Q: What does DFT-HSE06 give for N on O's site next to N on O's site in monoclinic HfO2 (P21/c)?
A: The complex binding energy (N(O) (q = +2) + N(O) (q = +2) → (N(O)-N(O)) (q = +4), positive if bound) is 3.24 eV, the complex binding energy (N(O) (q = +1) + N(O) (q = +2) → (N(O)-N(O)) (q = +3), positive if bound) is 3.72 eV, the complex binding energy (N(O) (q = 0) + N(O) (q = +2) → (N(O)-N(O)) (q = +2), positive if bound) is 3.38 eV, the complex binding energy (N(O) (q = -1) + N(O) (q = +2) → (N(O)-N(O)) (q = +1), positive if bound) is 2.45 eV and the complex binding energy (N(O) (q = -1) + N(O) (q = -1) → (N(O)-N(O)) (q = -2), positive if bound) is -0.24 eV.

Task: estimate the r2SCAN+rVV10 with HSE06 band edges result for a Se(i) center in Mg4TeSe3 (R3m) (remark: further charges may be stable).
Answer: no. of unpaired electrons for defect charge 0 0.00, no. of unpaired electrons for defect charge -1 1 and no. of unpaired electrons for defect charge -2 0.00

Q: What does DD-RSH-CAM give for a V(O) center in Bi3(TeO6)(BO3) (P6_3) (site 6c at 0.21 0.75 0.34) (remark: further charges may be stable)?
A: The (2+/0) CTL above the VBM is 2.37 eV and the (2+/0) CTL below the CBM is 2.48 eV.

Task: estimate the r2SCAN+rVV10 with HSE06 band edges result for a H(i) center in CaYCuTeSe2 (Cmcm) (remark: further charges may be stable).
Answer: ZPL of the conduction-band-to-defect transition (initial charge state 0) 0.75 eV, d_FC (electron capture, initial charge state 0) 0.44 eV, ⟨ħω⟩ (e⁻ capture, initial q = 0) 89 meV and classical CC-diagram barrier to nonradiative electron trapping by a defect of charge 0 0.05 eV

Q: What does DFT-HSE06 give for Ba vacancy in BaZnP2O7 (P-1) (remark: further charges may be stable)?
A: The (+/0) CTL above the VBM is 0.39 eV, the (+/0) CTL below the CBM is 6.12 eV, the (0/2−) CTL above the VBM is 1.33 eV and the (0/2−) CTL below the CBM is 5.18 eV.

Q: What does DFT-r2SCAN give for the (1 0 1) surface of PdPt2 (I4/mmm) (terminated by a half-occupied layer of Pd, with Pt beneath)?
A: The change in distance of the outermost Pd atoms from the slab midplane on relaxation is -0.11 Å.

Q: What does r2SCAN+U give for a random alloy of MgV1.5Cr0.5O4 (I41/a)?
A: The heat of formation is -2.7 eV/atom.

Task: estimate the DFT-r2SCAN result for the (1 1 0) surface of Ta3Sn (Pm-3n) (terminated by a half-occupied layer of Sn, with Ta beneath).
Answer: surface energy per unit area 2.3 J/m²

Task: estimate the r2SCAN+rVV10 result for Ti2CF2 (P-3m1).
Answer: Ti–C nearest-neighbor distance 2.09 Å and Ti–F nearest-neighbor distance 2.14 Å

Q: What does r2SCAN with HSE06 band edges give for a Li(Cd) center in NaCdAs (Pnma) (in the growth that favours it most)?
A: The defect formation energy of the 0 charge state for E_F at the valence band edge is 0.15 eV and the defect formation energy of the -1 charge state for E_F at the valence band edge is 0.17 eV.

Q: What does r2SCAN+rVV10 give for the (110) surface of BeSnSb2 (I-42d) (ending in Sb over BeSn)?
A: The empty surface state depth below E_C is 0.14 eV and the mean in-plane tensile surface stress is 0.4 N/m.

Q: What does r2SCAN+rVV10 give for SnMoO2 (C2/m)?
A: The Mo–O nearest-neighbor distance is 2.13 Å and the Sn–O nearest-neighbor distance is 2.30 Å.